DFT results

Q: What does r2SCAN give for a carbon–fluorine defect pair (C_O–F_O) in corundum (Al₂O₃) (charge -3, C1 symmetry, local vibrational mode: the 2nd highest of 2) (remark: its lab check passed, but had no case like this; may lie within the host's longitudinal optical band)?
A: The harmonic wavenumber is 900 cm-1 and the harmonic wavenumber (80-site cell, one k-point) is 909 cm-1.

Task: estimate the rev-vdW-DF2 result for the band of the Si-O stretch of OH bonded to Si (mixed with the bend of OH bonded to Si; motion of the slab's own bonds; 8 modes per cell) at the reacting site before the step O-H* + SiPh(OMe)3 → O-SiPh(OMe)2* + MeOH on OH-terminated α-cristobalite SiO₂(101) with 4.9 single Si-OH groups per nm² (1.6 nm² cell).
Answer: mean length of the stretching bonds 1.644 Å